Calculated properties

AuGa3Mg3 (C2/m); r²SCAN; bulk modulus 57 GPa
PbRaSr2Te4 (Pmmm); r²SCAN; shear modulus 20 GPa; Young's modulus 50 GPa
In3SbTe3 (Cm); HSE; calculated band gap 0.8 eV
Ag3Al10Na4Si4 (Cmmm); r²SCAN; density 3.31 g/cm³; energy above competing phases 63 meV/atom; cohesive energy 3.25 eV/atom; states at Fermi level 0.27 per eV per atom
Lu2O3 (C2/m); r2SCAN0; net moment 0.0 μB per atom
AuBeCuSnTe4 (I-4); HSE06+D3; net moment 0.0 μB per atom
As2HgSr2 (Cmc21); r2SCAN+rVV10; net moment 0.0 μB per atom
NiAs2S4 (P21/c); an optimally tuned hybrid (PBE-based); tuned share of exact exchange at short range 23.9 %; spread of the Wannier function that it's tuned on 2.26 Å²
AgLaO3 (R-3c); Meep, on r2SCAN; wire-grid extinction ratio at 248 nm 3.9 dB; wire-grid transmittance at 248 nm 76 %
LiMo2NaO12V2 (P1); r2SCAN+rVV10; calculated least direct gap 2.45 eV
CoMg15O16 (R-3m); r2SCAN+U; density 3.79 g/cm³; energy above competing phases 2 meV/atom
Ge2N5Ti2 (P-3m1); anisotropic Eliashberg theory in r2SCAN; superconducting temperature by anisotropic Eliashberg theory in r2SCAN 6.3 K
In2MgP4Si(211) surface (I-42m); r²SCAN; surface energy 0.9 J/m²
K2(NO3)(N3) (Amm2); HSE; calculated least direct gap 2.22 eV
Nd2BiO2 (I4/mmm), (102) surface; r2SCAN+rVV10; work function 3.4 eV
silicon(IV) oxide(015) surface (Immm); r²SCAN; surface energy 1.1 J/m² [expt.: SiO2 (phase not stated): mean surface energy 0.287 J/m²]